Task: estimate the DFT-HSE06 result for Cu3AgGe2S4Te2 in P1 (remark: doubtful: it includes the strain energy of another functional's geometry).
Answer: energy of mixing from Ag2GeS2Te and Cu2GeS2Te in the Imm2 structure 4.358 meV/atom